Computed values

Task: estimate the DFT (r2SCAN) result for Re3Ge7 [Cmcm].
Answer: density 10.98 g/cm³, signed distance to the hull of all other phases (positive above) 31 meV per atom, atomization energy per atom 4.95 eV atom⁻¹ and DOS at the Fermi level 0.16 per eV per atom

Q: What does DFT (r2SCAN) give for NbKN2 [Pbca]?
A: The density is 3.65 g/cm³, the signed distance to the hull of all other phases (positive above) is -237 meV per atom and the atomization energy per atom is 5.22 eV atom⁻¹.

Task: estimate the DFT (r2SCAN) result for Nb18N19 [P-4m2].
Answer: density 8.08 g/cm³, signed distance to the hull of all other phases (positive above) 33 meV per atom, atomization energy per atom 6.88 eV atom⁻¹ and DOS at the Fermi level 0.16 per eV per atom

Q: What does DFT (r2SCAN) give for Cu2S [P43212]?
A: The density is 6.06 g/cm³, the signed distance to the hull of all other phases (positive above) is 24 meV per atom and the atomization energy per atom is 3.77 eV atom⁻¹.
Measurements on it find a density of 5.93 g/cm³ (tetragonal, quenched high-pressure form, specific gravity). Measurements on Cu2S (phase not stated) find a cohesive energy of 3.55 eV per atom (heats of formation).

Task: estimate the DFT (r2SCAN) result for LiB11C3 [Ima2].
Answer: density 2.57 g/cm³ and atomization energy per atom 6.35 eV atom⁻¹

Q: What does r²SCAN+rVV10 give for Sn [P6222]?
A: The density is 6.39 g/cm³, the atomization energy per atom is 3.20 eV atom⁻¹ and the DOS at the Fermi level is 0.493 per eV per atom.
When Sn (I41/amd) is measured, the cohesive energy is 301.7 kJ/mol. When Sn (white, tetragonal, I41/amd) is measured, the density is 7.31 g/cm³ (298 K).

Q: What does r²SCAN+rVV10 give for SbO5SF [P2_1/c]?
A: The density is 4.54 g/cm³, the signed distance to the hull of all other phases (positive above) is -42 meV per atom and the atomization energy per atom is 4.16 eV atom⁻¹.

Q: What does DFT (r2SCAN) give for Sr3Zn2Sn2 [Immm]?
A: The density is 4.83 g/cm³, the signed distance to the hull of all other phases (positive above) is 15 meV per atom, the atomization energy per atom is 2.72 eV atom⁻¹ and the DOS at the Fermi level is 0.38 per eV per atom.

Task: estimate the DFT (r2SCAN) result for CsNa5Lu10O18 [C2/m].
Answer: density 7.30 g/cm³ and atomization energy per atom 6.19 eV atom⁻¹

Task: estimate the DFT (r2SCAN) result for La2Y7HgN9 [P4/mmm].
Answer: density 6.49 g/cm³, atomization energy per atom 5.95 eV atom⁻¹ and DOS at the Fermi level 0.14 per eV per atom

Task: estimate the r²SCAN+rVV10 result for PtAg2 [Cmcm].
Answer: density 14.05 g/cm³, signed distance to the hull of all other phases (positive above) 57 meV per atom, atomization energy per atom 4.15 eV atom⁻¹ and DOS at the Fermi level 0.26 per eV per atom

Task: estimate the r²SCAN+rVV10 result for SnGaZnSb3 [Imm2].
Answer: density 5.66 g/cm³, signed distance to the hull of all other phases (positive above) 32 meV per atom and atomization energy per atom 2.85 eV atom⁻¹

Q: What does DFT (r2SCAN) give for NiZn2 [P-62m]?
A: The density is 8.48 g/cm³, the signed distance to the hull of all other phases (positive above) is 68 meV per atom, the atomization energy per atom is 2.68 eV atom⁻¹ and the DOS at the Fermi level is 0.33 per eV per atom.

Q: What does DFT (r2SCAN) give for Tl2Ti2HfC2 [R-3m]?
A: The density is 10.38 g/cm³, the signed distance to the hull of all other phases (positive above) is 86 meV per atom, the atomization energy per atom is 5.65 eV atom⁻¹ and the DOS at the Fermi level is 0.50 per eV per atom.

Q: What does r²SCAN+rVV10 give for Tb2RbAsTe2 [P-3m1]?
A: The density is 6.33 g/cm³ and the signed distance to the hull of all other phases (positive above) is 36 meV per atom.

Q: What does DFT (r2SCAN) give for Co8FeTa3 [C2/m]?
A: The density is 12.37 g/cm³, the atomization energy per atom is 5.59 eV atom⁻¹ and the DOS at the Fermi level is 0.695 per eV per atom.